DFT results

[HSE06+D3(BJ)] triclinic C5H5NTe3 (space group P-1): calculated smallest direct gap = 0.775 eV
[BEEF-vdW] tetragonal carbon dioxide (space group P42/mnm), at 4 GPa: calculated band gap = 6.69 eV
[LDA] monoclinic C12H8AgN5O3 (space group C2), at 1.5 GPa: calculated smallest direct gap = 1.479 eV
[HSE] tetragonal Pb2CdS3 (space group I4/mmm), +1% biaxial strain in the (110) plane: calculated smallest direct gap = 1.583 eV, energy relative to the unstrained cell = 1.577 meV/atom, mean in-plane stress, positive in tension = 0.981 GPa